DFT results

Compound & System & Functional & Remark & Result \\
\hline
wurtzite GaN with In on 25% of the cation sites & stress-free, one quasi-random Ga36In12N48 cell & r2SCAN+rVV10 & not checked against measurements & static dielectric constant in the c-plane, strain-clamped 10.39; static dielectric constant along c at fixed strain 11.53 \\
amorphous Al2O3 with 7.2 OH per nm² & reaction GaMe3 → GaMe2* + Me* (GaMe3 = trimethylgallium), 1.11 nm² cell, gas at 10 Pa & transition-state theory on HSE06-D3(BJ)//r2SCAN+rVV10 & r2SCAN+rVV10 missed its lab check on sticking probabilities; includes a surface proton's move; one patch of a glass that a learned potential made; other bonds change too; the product can fall back, so it assumes a further step that takes 1 s; the slab has a lower form; with estimated vibrations & log10 of the net rate per site in s⁻¹ at 150 °C, for this reaction in the absence of competing ones -7.4; log10 of the net rate per site in s⁻¹ at 250 °C, for this reaction in the absence of competing ones -8.0; log10 of the net rate per site in s⁻¹ at 350 °C, for this reaction in the absence of competing ones -9.0; log10 of the net rate per site in s⁻¹ at 450 °C, for this reaction in the absence of competing ones -9.8 \\
amorphous InGaZnO4 (a-InGaZnO4) & 12 O atoms (those within 4 Å of the defect) at an O vacancy (charge +2; the missing O was bonded to 1 In, 1 Ga and 1 Zn; nearest metals In at 2.2 Å, Ga at 2.4 Å, Zn at 2.7 Å, Zn at 2.8 Å and In at 3.2 Å) & r²SCAN & not checked against measurements; a learned potential made the glass; without the cell's charged background, about 0.2 eV higher per unit of positive charge & average initial-state O 1s core-level binding energy shift relative to the same atoms in the defect-free structure 0.35 eV \\
gas-phase EI fragmentation POF3 + e⁻ → [POF2]⁺ + F + 2e⁻ & - & PBE0-D3(BJ)//ωB97X-D3(BJ) & not checked against measurements & thermochemical onset at 0 K 16.01 eV \\
NH2/NH-terminated amorphous Si3N4 (4.3 NH2/nm², 4.3 NH/nm²) & MoCl5 adsorbed on a full inhibitor layer of 2,2,6,6-tetramethyl-3,5-heptanedione (enol) (bound by Hthd + NH2* → C11H19O2* + NH3; 1.7 per nm²), less one molecule per cell,, 1.16 nm² slab cell, gas phase at 10 Pa & transition-state theory on optB88-vdW//r2SCAN+rVV10 & not checked against measurements; one patch of a glass that a learned potential made; the adsorbed precursor is ionized, so this holds only at about one per cell; the reference layer relaxed to a lower form; the slab has a lower form; with estimated vibrations & log10 of the equilibrium fractional coverage by the intact molecule at 400 °C, ignoring reactions -3.6 \\
GaEt3 adsorbed on dried amorphous SiO2, with strained, exposed Si and 1.4 free OH per nm² & non-dissociative adsorption, θ = 0.69 nm⁻² & r2SCAN+rVV10 & this method missed its lab check; one small patch, and a learned potential made the glass; the surface is metastable, as it has a lower form; at best metastable, as a reacted form is lower in r2SCAN+rVV10 & Ead (negative values indicate attraction to the surface) -0.91 eV \\
reaction Ru(EtCp)(dmpd)* → Ru(dmpd)* + (EtCp)* on Ru(0001) precovered with 7.5 O per nm² & 1.59 nm² cell, dmpd: 2,4-dimethylpentadienyl & harmonic transition-state theory on r2SCAN+rVV10//rev-vdW-DF2 & the same calculation in rev-vdW-DF2 missed its lab check on clean surfaces' barriers; any barrier to entering the layer is left out; DFT didn't follow the whole path; may be too fast, as any rise to the separated fragments isn't counted & log10(reaction probability per collision from the gas) at 300 °C, site blocking by the layer ignored -3.4 \\
isolated system of one neutral arsenic atom and one neutral bromine atom & lowest-energy state found, zero impact parameter, as a function of c.m. collision energy & scalar-relativistic LDA & not checked against measurements & classical turning point at 1000 eV 0.607 Å; classical turning point at 3000 eV 0.4225 Å \\